First-principles data

## pristine (0001) facet of Co, ordered monolayer of the thiol C12H23F3S (R-SH → RS* + ½ H2, R = 12,12,12-trifluorododecyl), 3.17 molecules/nm², 1 per cell
r²SCAN+rVV10 on rev-vdW-DF2 geometries results
remark: not checked against measurements; uncertain by about 0.2 μB
change in the ferromagnetic slab's spin moment on coating: 0.2 μB per molecule